| Crystal | Case | Method | Remark | ²H quadrupole coupling constant C_Q [MHz] | EFG asymmetry parameter η |
|---|---|---|---|---|---|
| amorphous InGaZnO4 | H atom (of a hydroxyl; nearest O at 0.987 and 1.95 Å; its O has Zn at 2.03 Å (which has 3 O), In at 2.26 Å (5 O), In at 2.27 Å (6 O)) at an O vacancy holding two H (charge +2; as one H on metal and a hydroxyl; the missing O was bonded to 3 In and 1 Zn; nearest metals In at 1.8 Å, Zn at 2.0 Å, In at 2.4 Å, In at 2.6 Å and Ga at 3.5 Å) | HSE06 on r2SCAN geometries | such values missed their lab check, which had only other elements; a learned potential made the glass; includes a lasting rearrangement of the glass | 0.236 | 0.01 |
| amorphous In-Ga-Zn oxide (In:Ga:Zn = 2:2:1) | H atom (neighbours In at 1.82 Å (which has 5 O), In at 2.06 Å (5 O); nearest O at 2.54 and 2.63 Å) at interstitial H (charge -1; as H on metal; nearest metals In at 1.8 Å, In at 2.1 Å, Ga at 3.3 Å, Zn at 3.4 Å and In at 3.6 Å) | r²SCAN | such values missed their lab check, which had only other elements; a learned potential made the glass; usually not the lowest form at this charge | 0.047 | 0.48 |